{"formula": "Sr2Au4Ga3Ge", "sg": "C222", "case": "Zn incorporated on the Ga sublattice (ZnGa) (4-fold site), on 1 of 9 sublattice sites", "xc": "vdW-DF2", "remark": "doubtful: it relaxed to a cell whose proportions differ from the given one's by over 8%", "near-Fermi-level density of states (DOS, window half-width ≈ 0.4 eV) [states/eV per atom]": 0.486}
{"formula": "Hf2Sn2PtSe10", "sg": "Cm", "case": "two-dimensional structure, 1 monolayer", "xc": "HISS+SOC", "calculated minimum direct band gap [eV]": 1.953}
{"formula": "CeNi2Si2", "sg": "I4/mmm", "xc": "PBEsol", "formation energy [eV/atom]": -0.84}
{"formula": "Hf2VSe3Te3", "sg": "Cm", "case": "two-dimensional structure, 1 monolayer", "xc": "r2SCAN+D3(BJ)", "net spin moment [μ_B/atom]": 0.17}
{"formula": "Pt2PdSn6", "sg": "P-3m1", "case": "(10-10) facet, 11.8 Å thick", "xc": "PET-OMat-S (machine-learned potential)", "E_surf [J/m2]": 0.60}
{"formula": "Zr4Zn2In5", "sg": "P2/m", "xc": "rVV10", "near-Fermi-level density of states (DOS, window half-width ≈ 0.4 eV) [states/eV per atom]": 0.488}
{"formula": "TiMo2", "case": "(110)-cut slab, about 11 Å thick, with aluminum in place of the outermost titanium", "xc": "optB88-vdW", "electron work function [eV]": 4.55}
{"formula": "ZnAl2O4 spinel", "case": "Mo incorporated on the Al sublattice (MoAl), on 1 of 8 sublattice sites", "xc": "PBEsol", "ΔE_sub [eV]": 5.22}
{"formula": "Cu3InO6", "sg": "Cmmm", "case": "Ag incorporated on the Cu sublattice (AgCu) (4-fold site), on 1 of 9 sublattice sites", "xc": "r²SCAN", "near-Fermi-level density of states (DOS, window half-width ≈ 0.4 eV) [states/eV per atom]": 0.184, "spin polarization near the Fermi level [%]": -16.32, "total magnetic moment per cell [μB]": 11.85, "highest spin magnetic moment among all atomic sites [μB]": 0.974}
{"formula": "Mg4Ag5Zn", "sg": "P4/mmm", "xc": "OFR2", "remark": "doubtful: it includes the strain energy of another functional's geometry", "formation energy [eV/atom]": -0.17}
{"formula": "Fe2IrCo2NiGa2", "sg": "P-4m2", "case": "Cu substituting for Ni, 1 in 4", "xc": "r²SCAN", "near-Fermi-level density of states (DOS, window half-width ≈ 0.4 eV) [states/eV per atom]": 0.427, "spin polarization near the Fermi level [%]": -27.71, "highest spin magnetic moment among all atomic sites [μB]": 3.114}
{"formula": "Zn2CdS3", "sg": "Cmc21", "case": "(110) surface, 11.7 Å film", "xc": "SevenNet-0 (machine-learned potential)", "E_surf [J/m2]": 0.39}
{"formula": "A15 Mo3Ir", "case": "Au incorporated on the Mo sublattice (AuMo), on 1 of 24 sublattice sites", "xc": "PET-OMat-S (machine-learned potential)", "ΔE_sub [eV]": 1.23}
{"formula": "Sc3CoIn3Ge2", "sg": "P31m", "case": "Pb incorporated on the Ge sublattice (PbGe), on 1 of 6 sublattice sites", "xc": "SOGGA11", "near-Fermi-level density of states (DOS, window half-width ≈ 0.4 eV) [states/eV per atom]": 0.484}
{"formula": "Cs3Ag3P2", "sg": "R-3m", "xc": "r2SCAN+D3(BJ)", "remark": "doubtful: it includes the strain energy of another functional's geometry", "formation energy [eV/atom]": -0.39}
{"formula": "Y2AgGe2", "sg": "P4/mbm", "xc": "PBEsol", "near-Fermi-level density of states (DOS, window half-width ≈ 0.4 eV) [states/eV per atom]": 0.454}